{"compound": "Si0.5Ge0.5(100)-p(2×2) (clean, asymmetric-dimer model)", "system": "C atom (in C2H5; bonded to 3 H and C) of reacted GaEt3 (split into C4H10Ga (on Ge) and C2H5 (on Si)), 0.82 nm⁻² coverage", "method": "r2SCAN on r2SCAN+rVV10 geometries", "remark": "one random arrangement of the alloy; other products may be lower", "ground-state QTAIM charge of C [e]": 0.00, "Bader charge of C with the core hole (hole charge included) [e]": -1.12, "Bader electrons gained by the adsorbate upon core-hole creation (overestimates the charge transfer)": 0.15}
{"compound": "W self-diffusion along the Σ9 (221)[1-10] symmetric tilt grain boundary in bcc W", "method": "r²SCAN", "remark": "this method missed its lab check", "W vacancy formation energy [eV]": 0.80}
{"compound": "the reaction TiBr4* + Al* → TiBr3* + AlBr* on Al-terminated γ-TiAl(110) precovered with 17.5 Al per nm²", "system": "1.37 nm² cell", "method": "harmonic transition-state theory on rev-vdW-DF2", "remark": "this method missed its lab check on clean surfaces' barriers; may be too fast, as any rise to the separated fragments isn't counted", "log10 of the forward rate constant in site⁻¹ s⁻¹ at 200 °C and unit coverages": 8.7, "log10 of the forward rate constant in site⁻¹ s⁻¹ at 300 °C and unit coverages": 9.5, "log10 of the forward rate constant in site⁻¹ s⁻¹ at 400 °C and unit coverages": 10.0}
{"compound": "hydroxylated (101) face of α-cristobalite SiO2 with 4.9 OH nm⁻² present as single silanols", "system": "band of the Si-O stretch of O bonded to Mo and Si (mixed with the symmetric Mo-O stretch of O bonded to Mo; Mo-O stretch of O bonded to Mo and Si; one mode per cell) at the reacting site after the step O-SiMe3* + MoO2Cl2 → O-MoO2Cl* + SiMe3Cl (earlier: SiMe3(NMe2) binds at O-H and loses NMe2 as HNMe2), 1.6 nm² supercell", "method": "PBEsol", "remark": "such values missed their lab check in r2SCAN+rVV10; the product may have lower forms", "harmonic frequency ω [cm^-1]": 1038}
{"compound": "(0001)-oriented β-Si3N4 with 6.0 NH2 and 6.0 NH surface species per nm²", "system": "band of the bend of NH bonded to two Si (one mode per cell) at the reacting site after the step N-HfCl3* + N2H4 → N-HfCl2(NHNH2)* + HCl (earlier: HfCl4 binds at N-H and loses Cl as HCl), 1.5 nm² supercell", "method": "PBEsol", "remark": "not checked against measurements; the product may have lower forms", "IR band intensity per simulation cell (electric field along the surface normal) [km/mol]": 2.6}
{"compound": "4H-silicon carbide", "space_group": "P6_3mc, #186", "system": "defect pair of Be incorporated on the Si sublattice and P incorporated on the C sublattice, 4H polytype, charge -1, on the Si site with 4 C at 1.89 to 1.90 Å and the C site with 4 Si at 1.89 Å, atom: P with 1 Be at 2.05 Å and 3 Si at 2.14 Å, part of the defect", "method": "r²SCAN", "P Bader charge q (ground state) [e]": -1.99}
{"compound": "otherwise adsorbate-free Ge(001)-(2×1)", "system": "reaction Al(CH3)2* → AlCH3* + CH3* (decomposition of an adsorbed fragment; the group's CH3 moves to a surface Ge atom that is three or more bonds from its site, and its Al atom bonds to a surface Ge atom that is bonded to its site) at neighbouring atoms of two dimers in one row (Ge-Al(CH3)2 and Ge-CH3), surface cell area 2.56 nm²", "method": "r2SCAN+rVV10", "remark": "this method missed its lab check on barriers; a higher saddle may lie on the way; may be too high, as neighbouring dimers tilt alike at a saddle; the surface rearranged as it relaxed", "activation energy from an intermediate [eV]": 0.71, "Ea,rev (from an intermediate) [eV]": 0.80}
{"compound": "HZO", "space_group": "P2_1, #4", "system": "Cd incorporated on the Hf sublattice, alloy with an ordered atomic arrangement", "method": "r2SCAN with HSE06 band edges", "remark": "a charge may not be stable; the host's gap may be too narrow; the carriers probably lie mostly on the host's atoms", "(0/−1) acceptor level above the valence band [eV]": 0.95, "(0/−1) acceptor level below the conduction band [eV]": 4.76, "(−1/−2) double acceptor level above the valence band [eV]": 1.13, "(−1/−2) double acceptor level below the conduction band [eV]": 4.58}
{"compound": "amorphous SiCN:H dielectric whose H atomic fraction is 21% (represented by Si46N32C26H28)", "system": "reaction Si-C + H2 → Si-H + H-C of one molecule with one Si-C bond, lowest value found among bonds of this type", "method": "rev-vdW-DF2 on r2SCAN+rVV10 geometries", "remark": "the same calculation in r2SCAN+rVV10 missed its lab check on reaction energies; the glass is a bond-switching model; this glass's gap and easiest reactions may be those of defects", "ΔE_rxn (vs. free molecule + empty glass, negative = favourable) [eV]": -1.28}
{"compound": "zinc blende gallium arsenide", "system": "defect pair of B incorporated on the Ga sublattice and a Ga-on-As antisite defect, charge +1, spin 1/2, about Cs symmetry, nucleus: Ga with 1 B at 2.09 Å and 2 Ga at 2.57 Å, part of the defect and with the most spin", "method": "DD-PBE0 on HSE06 geometries", "remark": "probably depends on the cell's size; the isotropic part lacks core polarization", "gallium-69 contact hyperfine constant [MHz]": -53.8, "b(⁶⁹Ga) (axial hf term, A∥ = a + 2b) [MHz]": 67.4}
{"compound": "osmium", "space_group": "P6_3/mmc, #194", "system": "substitutional Y atom", "method": "RPBE on r2SCAN geometries", "remark": "not checked against measurements", "E_sol(Y) vs. bulk Y [eV]": 2.07}
{"compound": "clean monoclinic HfO2(001) surface", "system": "O atom (in C5HF6O2; bonded to C, and to 2 Hf of the surface) of reacted hexafluoroacetylacetone (enol) (split into C5HF6O2 (on Hf and O) and H (on O)), 0.95 nm⁻² coverage", "method": "PBEsol ΔSCF on r2SCAN+rVV10 geometries", "remark": "its lab check passed, but had no case like this; the surface is metastable, as it has a lower form; other products may be lower", "O 1s binding energy (referenced to the vacuum level of the adsorbate-free surface, calibrated to one measured line) [eV]": 537.36, "ΔBE(O 1s) vs. the substrate peak [eV]": 1.18}
{"compound": "Ni2Al3", "space_group": "P-3m1, #164", "system": "Cr incorporated on the Al sublattice, most stable of the symmetry-inequivalent sites", "method": "optB86b-vdW on r2SCAN geometries", "remark": "not checked against measurements", "solution energy of Cr relative to bulk Cr and bulk Al [eV]": 2.13}
{"compound": "amorphous In-Ga oxide (In:Ga = 1:2)", "system": "O atom (bonded to 2 In and 1 Ga; 3.97 Å from the defect) at interstitial H (charge +1; as a hydroxyl; nearest metals Ga at 2.5 Å, In at 2.6 Å, Ga at 2.6 Å, In at 2.7 Å and In at 2.9 Å)", "method": "r²SCAN", "remark": "not checked against measurements; a learned potential made the glass; without the cell's charged background, about 0.2 eV higher per unit of positive charge; with the core hole its sign may differ", "ΔEB(O 1s, initial state) with respect to the pristine-film O average [eV]": -0.21, "initial-state O 1s core-level binding energy shift relative to the same atom in the defect-free structure [eV]": 0.19}
{"compound": "GaN(10-10) with coadsorbed OH (one on each surface Ga) and H (one on each surface N)", "system": "etch step *NH + HF(g) → F (on 1 Ga) + *NH-H (HF splitting its H-F bond), 0.99 nm² supercell", "method": "transition-state theory on r2SCAN+rVV10", "remark": "not checked against measurements", "log₁₀ of the barrier-crossing rate (s⁻¹ per free site) from the gas phase at 250 °C and 1 Torr": -6.1, "log₁₀ of the barrier-crossing rate (s⁻¹ per free site) from the gas phase at 600 °C and 1 Torr": -2.7, "common logarithm of the rate coefficient in s⁻¹ for crossing the barrier from the adsorbed state at 25 °C": -16.4, "common logarithm of the rate coefficient in s⁻¹ for crossing the barrier from the adsorbed state at 250 °C": -3.9, "common logarithm of the rate coefficient in s⁻¹ for crossing the barrier from the adsorbed state at 600 °C": 2.7}
{"compound": "diamond cubic silicon", "space_group": "Fd-3m, #227", "system": "defect pair of a substitutional Au atom and a substitutional In atom, charge -1, spin 1/2, about Cs symmetry, nucleus: Si with 3 Si at 2.32 to 2.35 Å and 1 Au at 2.35 Å, 4.13 Å from the atom with the most spin", "method": "PBEsol on HSE06 geometries", "remark": "rough, as it's sensitive to the k-mesh; the isotropic part lacks core polarization", "isotropic ²⁹Si hyperfine parameter A_iso [MHz]": 11.8, "A_dip(²⁹Si) (A∥ = A_iso + 2A_dip) [MHz]": 0.50}
{"compound": "molybdenum phosphide", "space_group": "P-6m2, #187", "system": "Cl bound to the P vacancy", "method": "r2SCAN+rVV10 on rescaled r2SCAN geometries", "remark": "not checked against measurements", "log10 of the vacancy concentration per host atom required to trap 50% of the Cl at 100 °C": -91.3, "log10 of the vacancy concentration per host atom required to trap 50% of the Cl at 400 °C": -50.9, "log10 of the vacancy concentration per host atom required to trap 50% of the Cl at 800 °C": -32.2}
{"compound": "sapphire (alumina)", "system": "defect pair of C incorporated on the O sublattice and interstitial Cu, charge +1, spin 1, about C1 symmetry, nucleus: O with 4 Al at 1.84 to 2.03 Å, 2.58 Å from the atom with the most spin", "method": "r2SCAN on HSE06 geometries", "¹⁷O CQ [MHz]": 2.33, "Voronoi spin population of the atom [electrons]": 0.053}
{"compound": "low-density a-InGaZnO4 model with ρ = 5.53 g·cm⁻³", "system": "O atom (bonded to 1 In, 1 Ga and 2 Zn; 3.37 Å from the defect) at two interstitial H from a split H2 (charge 0; as one H on metal and a hydroxyl; the metals nearest to either H are Zn at 1.6 Å, Ga at 2.4 Å, Zn at 2.5 Å, Ga at 2.6 Å and Zn at 2.7 Å)", "method": "r²SCAN", "remark": "not checked against measurements; a learned potential made the glass; with the core hole its sign may differ", "ΔEB(O 1s, initial state) with respect to the pristine-film O average [eV]": 0.11, "initial-state O 1s core-level binding energy shift relative to the same atom in the defect-free structure [eV]": -0.08}
{"compound": "porous organosilicate glass (SiCOH) with a CH3:Si ratio of 2:3 (Si27C18O45H54 model)", "system": "reaction Si-O + CH3OH → Si-OCH3 + H-O of one molecule with one Si-O bond, one typical bond, r = 1.61 Å, θ(Si–O–Si) = 143°, nearest neighbors of attacked Si: 4 O, of leaving O: 2 Si", "method": "r2SCAN+rVV10", "remark": "the glass is a bond-switching model", "ZPE(pre-reaction complex) − ZPE(free molecule) − ZPE(empty glass) [eV]": 0.04, "reaction-energy zero-point correction ΔZPE (free gas and pristine glass as reference) [eV]": 0.05}
{"compound": "Ga on As's site near the interface of Al2O3 on cation-terminated In0.5Ga0.5As(001)", "system": "4.7 Å into the In0.5Ga0.5As from interface 2, the lower cation-terminated (001) face of In0.5Ga0.5As against Al2O3, at a site bonded to 2 Ga + 2 In", "method": "HSE06", "remark": "one site in one model; this method missed its lab check", "115In isotropic hyperfine interaction at the main spin-bearing atom, charge state -1 [MHz]": 1040.9}
{"compound": "amorphous HfO2 between Ti3AlC(001) electrodes", "system": "C atom (bonded to 5 Ti at 2.04 to 2.10 Å; 2.1 Å from the defect's centre; 1.9 Å into the electrode from the electrode's outer plane) at a Ti vacancy (in the electrode's outer plane) in a stack", "method": "LAK ΔSCF on r2SCAN geometries", "remark": "atoms' shifts narrowly missed their lab check; one small model of the interface; the stack's own moments are left out", "C 1s binding energy shift with respect to the same atom without the defect [eV]": -0.40}
{"compound": "gas-phase reaction WOClI3 + HI → WOI4 + HCl", "method": "CCSD(T)//ωB97X-D3(BJ)", "remark": "the same calculation in ωB97M-V missed its lab check on activation energies; its basis overbinds saddles with such heavy atoms, so the barrier is probably too low", "enthalpy barrier at 298 K with respect to the free reactants on the singlet potential energy surface [kJ/mol]": 29.4}
{"compound": "gas-phase protonolysis of (MeCp)Rh(chd) by CH3OH, giving Rh(CH3O)(chd) and MeCpH", "system": "MeCpH: 1-methylcyclopentadiene, chd: 1,3-cyclohexadiene", "method": "ωB97X-D3(BJ)", "activation entropy at 298 K and 1 bar relative to the separated reactants on the singlet surface [J/(mol K)]": -148.7, "zero-point energy correction to the activation enthalpy from separated reactants (singlet pathway) [kJ/mol]": -11.8}
{"compound": "aqueous cleavage of the Si-H bond of Si-H at a corner of a ten-atom cage cut from silicon and capped with H, as on a (111) face (a cluster model of silicon) by water (helped by NH3)", "system": "associative attack at 1 molar etchant, with 3 more water molecules included explicitly", "method": "PBE0-D3(BJ)/SMD//B3LYP-D4", "remark": "this method missed its lab check; the change with temperature is unreliable", "log10 of the pseudo-first-order Eyring rate constant per bond in s⁻¹ at 80 °C and 1 mol/L etchant": -4.4}
{"compound": "Nb4N3", "space_group": "I4/mmm", "system": "Li migration by the interstitial mechanism", "method": "optB86b-vdW on r2SCAN geometries", "remark": "not checked against measurements", "Em in the (001) plane [eV]": 1.76, "migration barrier in all three dimensions [eV]": 2.26, "solution energy at the highest saddle point, relative to bulk Li [eV]": 4.99}
{"compound": "Ta in fcc Cu at the Σ = 11 symmetric tilt boundary, GB plane (332), rotation axis [1-10]", "system": "Cu substitutional site, 3.6 Å off the boundary plane, 1 solute/1.20 nm²", "method": "r²SCAN", "remark": "this method missed its lab check", "segregation energy ΔE_seg from a bulk Cu substitutional site (negative if bound) [eV]": -0.20}
{"compound": "BH3* → BH2* + H* step on iridium(111) carrying 2.5 preadsorbed N,N'-dimethylacetamidinate (Me-amd) ligands per nm²", "system": "1.61 nm² cell, Me-amd: N,N'-dimethylacetamidinate", "method": "optB88-vdW//rev-vdW-DF2", "remark": "not checked against measurements", "reaction energy for separately adsorbed reactants and products [eV]": 0.05}
{"compound": "gallium zinc oxide (amorphous, 1 Ga per 1 Zn)", "system": "O atom (bonded to 2 Ga and 1 Zn; 2.49 Å from the defect) at interstitial H (charge -1; as H on metal; nearest metals Ga at 1.5 Å, Zn at 2.1 Å, Ga at 2.7 Å, Zn at 2.9 Å and Ga at 3.1 Å)", "method": "LAK on r2SCAN geometries", "remark": "such values missed their lab check; a learned potential made the glass; usually not the lowest form at this charge", "¹⁷O C_Q [MHz]": 4.89}
{"compound": "indium phosphide", "space_group": "F-43m, #216", "system": "(111) cleavage, split across an interplanar gap of 2.56 Å, exposing indium on one face and phosphorus on the opposite face", "method": "r²SCAN", "unrelaxed separation energy at an opening displacement of 1.4 Å [J m⁻²]": 1.782, "unrelaxed separation energy at an opening displacement of 1.9 Å [J m⁻²]": 2.195, "unrelaxed separation energy at an opening displacement of 2.6 Å [J m⁻²]": 2.458, "unrelaxed separation energy at an opening displacement of 3.6 Å [J m⁻²]": 2.572}
{"compound": "monoclinic ZrO2", "space_group": "P21/c", "system": "Al on Zr's site next to Ga on Zr's site, charge -1, spin 1/2, about C1 symmetry", "method": "HSE06", "remark": "this charge is never the stable one", "N↑ − N↓ summed over all Al atoms [electrons]": -0.01, "N↑ − N↓ summed over all Ga atoms [electrons]": 0.00, "N↑ − N↓ summed over all O atoms [electrons]": 1.02, "N↑ − N↓ summed over all Zr atoms [electrons]": -0.01}
{"compound": "splitting of SiH2(CH3)2* into co-products SiH2CH3* and CH3* on the (111) face of nickel", "method": "rev-vdW-DF2", "remark": "not checked against measurements", "reaction energy for separately adsorbed reactants and products [eV]": -1.48}